First-principles data

| Crystal | Symmetry | System | Functional | Remark | Defect formation enthalpy ΔH_f [eV] |
|---|---|---|---|---|---|
| Ag12InSn3 | P4/mmm | neutral Ag vacancy (site 2 of 5), 32-atom cell, from the pure elements | DFT-r2SCAN | doubtful | 0.55 |
| HfTiGe2O8 | Cm, no. 8 | neutral Ti-on-Ge antisite defect (TiGe) (site 2 of 2), 36-atom host supercell, chemical potentials taken from the elemental phases | r2SCAN+rVV10 | - | -4.72 |